Computed values

Crystal & Symmetry & Case & Theory & Result \\
\hline
GeTe & #160 & polar rhombohedral structure, in hydrostatic tension & RPBE & mean stress σm in hydrostatic tension at 3.8% mean normal strain 0.82 GPa; mean stress σm in hydrostatic tension at 4% mean normal strain 0.80 GPa \\
AlTi & #123 & L1₀, hydrostatic tensile stress & RPBE & mean stress σm in hydrostatic tension at 0.8% mean normal strain 2.47 GPa; mean stress σm in hydrostatic tension at 2% mean normal strain 5.72 GPa; mean stress σm in hydrostatic tension at 4% mean normal strain 10.1 GPa; mean stress σm in hydrostatic tension at 6% mean normal strain 13.3 GPa; mean stress σm in hydrostatic tension at 8% mean normal strain 15.7 GPa; mean stress σm in hydrostatic tension at 10% mean normal strain 17.3 GPa \\